Computed values

* ordered Hf0.5Zr0.5O2 [Pc, #7], pair made of Hf-site Ga and Hf-site Y (Ga_Hf–Y_Hf), polar orthorhombic phase, Hf and Zr in alternate (001) planes, charge -1, spin 1/2, about C1 symmetry, nucleus: Ga with 6 O at 1.95 to 2.10 Å, part of the defect, 1.95 Å from the atom with the most spin: PBEsol on HSE06 geometries (remark: a lower, rearranged state exists) Voronoi atomic spin population ρ -0.007 electrons
* otherwise H-passivated InN(0001) slab with the 2×2 N-adatom structure, reaction SiH3* + H* → SiH4(g) (recombinative desorption) at an adatom and the nearest rest atom (N-SiH3 and In-H), 1.30 nm² cell: r²SCAN+rVV10 (remark: a structure isn't fully relaxed; the reference surface relaxed to a lower form) difference in zero-point energy between the separated products and the reactant state (products minus reactant) -0.03 eV
* antipolar orthorhombic (Pbca) Hf0.5Zr0.5O2 with N on 3.12% of the anion sites and F on 3.12% of the anion sites, stress-free, one quasi-random Hf16Zr16O60N2F2 cell: r²SCAN+rVV10 (remark: not checked against measurements) shortest pseudocubic lattice parameter 5.022 Å, second-longest pseudocubic lattice parameter 5.083 Å, largest of the three pseudocubic cell lengths 5.240 Å
* hydroxylated m-HfO2(-111), OH_t = 2.3 nm⁻² and OH_br = 2.3 nm⁻² (t = terminal, br = bridging), reaction O-Zr(NMe2)3* + H2O → O-Zr(NMe2)2(OH)* + HNMe2 (co-reactant's ligand exchange; following O-H* + Zr(NMe2)4 → O-Zr(NMe2)3* + HNMe2; the grafted Zr is bonded to two O of the surface), 1.31 nm² cell: RPBE//r²SCAN+rVV10 (remark: r2SCAN+rVV10 missed its lab check on barriers; the barrier may be largely the molecule's release from another site) activation barrier relative to the adsorbed state 1.20 eV, energy of the transition state above the separated reactants 0.59 eV, reverse barrier from the adsorbed products 1.11 eV
* hafnium silicate [I41/amd, #141], pair made of Si-site B and an O-site vacancy (B_Si–V_O), charge +2, spin 1/2, about Cs symmetry, nucleus: Si with 4 O at 1.62 to 1.63 Å, 3.34 Å from the atom with the most spin, mean of 2 alike: HSE06 Voronoi atomic spin population ρ -0.001 electrons, p-projected spin magnetization within the atom's PAW sphere -0.001 electrons
* Si(100)-(2×1), with one H on each dimer atom, etch step (*Si)2(*SiH)Si• + NF3(g) → (*Si)2(*SiH)SiF + NF2(g) (the dangling bond taking F from NF3), 1.18 nm² cell: r²SCAN+rVV10 (remark: this method missed its lab check on barriers; semilocal DFT tends to lower or remove radicals' barriers) activation barrier relative to the adsorbed reactants 0.14 eV, ΔETS vs. isolated reactants -0.03 eV, reverse barrier from the adsorbed products 3.40 eV, ΔE_overall (maximum of later-state minus earlier-state energy, incl. desorption) 0.18 eV
* a bilayer of GaSe-type GaInTe2 (Te-In-Ga-Te from the bottom) on GaSe-type GaInTe2 (Te-Ga-In-Te from the bottom) in AbbA CbbC stacking, sites lettered from the bottom, anions in capitals: optB86b-vdW (remark: not checked against measurements) valence band maximum with respect to the top-surface vacuum level -5.083 eV, CBM energy referenced to the top-surface vacuum level -4.241 eV
* the reaction CH3CH2I* → C2H5* + I* on Ru(0001) precovered with 2.9 tmm per nm², 1.02 nm² cell, tmm: trimethylenemethane: rev-vdW-DF2 (remark: not checked against measurements) ΔE of reaction with adsorbates at infinite separation -1.40 eV
* HCOOH* dissociation into HCO* and OH* on Mo(110) with 4.5 preadsorbed N(CH3)2 per nm², 1.12 nm² cell: harmonic transition-state theory on rev-vdW-DF2 (remark: this method missed its lab check on clean surfaces' barriers; the layer rearranges into a higher form than its reference, and a lower one may exist; any barrier to entering the layer is left out) log10 of the reactive uptake coefficient at 300 °C, excluding site blocking by the layer -0.5
* RhAl [Pm-3m], Os migration by the vacancy mechanism, on Rh's site, paired with a vacancy of Rh, rich limits set by the pure elements or spontaneous vacancies, ignoring other compounds: RPBE on r²SCAN geometries (remark: the same calculation in r2SCAN missed its lab check; diffusion in real samples may be far faster) activation energy for diffusion including vacancy formation in the rhodium-rich limit 5.88 eV, activation energy for diffusion including vacancy formation in the aluminum-rich limit 4.29 eV
* surface reaction PtF* + H* = Pt* + HF* on the (111) facet of Pt: RPBE//rev-vdW-DF2 (remark: the saddle is only one stage's, and another may be higher; DFT didn't follow the whole path) activation barrier with respect to the separately adsorbed reactants 0.60 eV
* 4H-silicon carbide, pair made of Si-site As and Si-site P (As_Si–P_Si), 4H polytype, charge 0, on the Si site with 4 C at 1.88 to 1.89 Å and the Si site with 4 C at 1.89 to 1.90 Å, atom: P with 4 C at 1.67 to 1.94 Å, part of the defect: PBEsol ΔSCF on r²SCAN geometries (remark: such values missed their lab check, which had only other elements) P 2p XPS chemical shift vs. P on the Si site (q = +1) -1.23 eV
* RuTi [Pm-3m, #221], vacancy-assisted In migration, on Ti's site, paired with a vacancy of Ti: PBEsol on r²SCAN geometries (remark: not checked against measurements) binding energy of the solute–vacancy pair (positive values mean binding) -0.17 eV
* a bilayer of SnSSe (S-Sn-Se from the bottom) on GaSe sliding from AbbA BaC to AbbA CbA stacking, sites lettered from the bottom, anions in capitals, strained to a common lattice: r²SCAN+rVV10 (remark: not checked against measurements) interlayer binding energy (in AbbA CbA stacking) 15.33 meV/Å², energy barrier for interlayer sliding away from AbbA CbA stacking 17.40 meV per unit cell, sliding barrier per area (out of AbbA CbA stacking) 1.433 meV/Å², sliding activation energy out of AbbA BaC stacking 15.33 meV per unit cell
* divanadium nitride [P-31m, #162], Ge interstitial (Ge_i): r2SCAN (remark: not checked against measurements) solution energy of Ge relative to bulk Ge 4.87 eV
* amorphous multicomponent oxide with In, Ga and Zn cations in a mole ratio of 3:2:1, O atom (bonded to 2 In and 1 Ga; 3.13 Å from the defect) at an O vacancy (charge 0; the missing O was bonded to 2 In and 1 Ga; nearest metals In at 1.5 Å, In at 1.8 Å, Ga at 2.2 Å, In at 3.6 Å and Ga at 3.7 Å): LAK on r²SCAN geometries (remark: such values missed their lab check; a learned potential made the glass; the structure isn't a minimum in HSE06) ¹⁷O C_Q 5.02 MHz
* amorphous Ga-Zn-O with Ga:Zn = 1:2, O atom (of a hydroxyl; neighbours Zn at 2.00 Å (which has 4 O), Zn at 2.05 Å (4 O), Zn at 2.34 Å (5 O); H at 0.981 Å; 0.98 Å from the defect) at interstitial H (charge +1; as a hydroxyl; nearest metals Zn at 2.3 Å, Zn at 2.4 Å, Ga at 2.6 Å, Zn at 2.7 Å and Zn at 3.1 Å): r²SCAN with half a core hole (remark: such values missed their lab check; a learned potential made the glass; includes a lasting rearrangement of the glass) change in oxygen K-edge X-ray absorption onset energy from that of the same atom without the defect 1.47 eV, O K-edge XAS centroid shift vs. the same atom in the defect-free structure 1.13 eV
* Ni2Al3 [P-3m1, #164], vacancy-assisted Mn migration, on Ni's site, paired with a vacancy of Ni, rich limits set by the pure elements or spontaneous vacancies, ignoring other compounds: r2SCAN (remark: this method missed its lab check; the whole cell distorts, so it may depend on the cell's size; diffusion in real samples may be far faster) activation energy for diffusion including vacancy formation in the nickel-rich limit 4.60 eV, activation energy for diffusion including vacancy formation in the aluminum-rich limit 3.01 eV
* intermediate of the gas-phase ligand exchange WO2Cl2 + Al(N(CH3)2)3 → WO2(N(CH3)2)Cl + Al(N(CH3)2)2Cl, singlet, with both the old and the new bonds: ωB97X-D3(BJ) r_W–Cl (bond cleaved in the reaction) 2.60 Å, tungsten-chlorine bond order from Mayer analysis for the bond that the reaction breaks 0.47, r_Al–N (bond cleaved in the reaction) 1.97 Å, aluminum-nitrogen bond order from Mayer analysis for the bond that the reaction breaks 0.59, d(W–N) for the bond formed by the reaction 2.11 Å, MBO of the W–N bond that forms in the reaction 0.70
* IrSi [Pnma], Cu migration by the vacancy mechanism, on Ir's site, paired with a vacancy of Ir, axes b < a < c: RPBE on r²SCAN geometries (remark: the same calculation in r2SCAN missed its lab check; an upper bound) extrinsic diffusion activation energy (fixed vacancy concentration) 2.78 eV
* heterostructure of monolayer HfS2 on polar monolayer CuGaP2Se6, √3×√3 on 1×1 cells, rotated by 30°, the polar layer strained to fit, the polar layer's dipole away from HfS2, which lies on its side without the Cu: optB86b-vdW (remark: not checked against measurements; rough, as the gap is nearly or fully closed; the polarity is only the starting one, as the polar layer doesn't keep both) valence band maximum with respect to the top-surface vacuum level -5.382 eV, CBM energy referenced to the top-surface vacuum level -5.317 eV
* amorphous InGaZnO4 of low density (5.24 g/cm³), O atom (neighbours Ga at 1.87 Å (which has 4 O), Zn at 1.89 Å (3 O), Zn at 2.06 Å (4 O), Zn at 2.12 Å (4 O); 3.26 Å from the defect) at an O vacancy (charge +2; the missing O was bonded to 2 Ga and 2 Zn; nearest metals Zn at 1.8 Å, Zn at 2.5 Å, Ga at 2.5 Å, Ga at 2.6 Å and Zn at 3.5 Å), 1 eV broadening, energy scale calibrated to ZnO's measured peak: r²SCAN with half a core hole (remark: such values missed their lab check; a learned potential made the glass; includes a lasting rearrangement of the glass) onset energy of the oxygen K-edge NEXAFS spectrum at the 0.25 Mb level 532.24 eV, E_centroid (O K-edge XAS, 528–548 eV) 539.30 eV, O K-edge NEXAFS peak position (1st of 4) 534.7 eV, O K-edge NEXAFS peak energy (2nd peak out of 4) 537.7 eV, position of the 3rd of 4 oxygen K-edge X-ray absorption peaks 541.7 eV, O K-edge NEXAFS peak position (4th of 4) 547.3 eV
* reaction Ir(C2H4)2(acac)* → Ir(C2H4)(acac)* + C2H4* on Ir(100), acac: acetylacetonate: r²SCAN+rVV10//rev-vdW-DF2 (remark: this method puts whole depositions too far uphill) ΔE of reaction with adsorbates at infinite separation -1.31 eV
* amorphous Ga-Zn-O with Ga:Zn = 2:1, Ga atom (bonded to 4 O; 3.21 Å from the defect) at an O vacancy with one H 3.6 Å away (charge -1; as H on metal; the missing O was bonded to 2 Ga and 1 Zn; the metals nearest to the vacant site are Ga at 1.5 Å, Ga at 1.6 Å, Zn at 2.1 Å, Ga at 3.2 Å and Ga at 3.2 Å): LAK on r²SCAN geometries (remark: such values missed their lab check; a learned potential made the glass; metals trap two of the electrons; includes a lasting rearrangement of the glass; the sign means little, as η is near 1) C_Q (e²qQ/h) of ⁷¹Ga -15.1 MHz